Formula  System  Theory  Remark  Result
aqueous conversion of [Hf(O2)(OH)3(H2O)2]⁻ (pentagonal bipyramidal, singlet, ligand bound by 2 O) to [Hf(HO2)(OH)4(H2O)]⁻ (octahedral, singlet, ligand bound by 1 O, protonated at O)  balanced by liquid water; ligand, in any protonation state: peroxide  ωB97M-V/SMD//B3LYP-D4 with 12 explicit outer waters and a learned potential's vibrations  not checked against measurements; unsure by about 10 kJ/mol  standard Gibbs energy change (ΔG°, 25 °C) 23.0 kJ mol⁻¹
dissociative electron attachment to gas-phase Cr(PF3)3 forming PF3⁻ and Cr(PF3)2  -  ωB97M-V//ωB97X-D3(BJ)  not checked against measurements; a ground state's spin is unsure  reaction threshold energy from thermochemistry at 0 K 1.31 eV
As_S in free-standing monolayer 2H-MoS2  -  HSE06 hybrid DFT  such sites, shapes and spins missed their lab check  As–Mo bond length to the nearest neighbor (q = +1) 2.59 Å; net Bader charge of As in the +1 charge state -0.09 e; net magnetic moment from spin at q = 0 1 Bohr magnetons; As–Mo bond length to the nearest neighbor (q = 0) 2.54 Å; net Bader charge of As in the 0 charge state -0.17 e; net magnetic moment from spin at q = -1 0.0 Bohr magnetons
gaseous Mo(NH2)2⁺  quartet, cation of: diamidomolybdenum  ωB97X-D3(BJ)  -  Hirshfeld charge of the molybdenum atom 0.95 e; Hirshfeld q(NH2) per ligand 0.03 e; Hirshfeld spin on Mo 2.91; Hirshfeld spin population on each NH2 ligand 0.05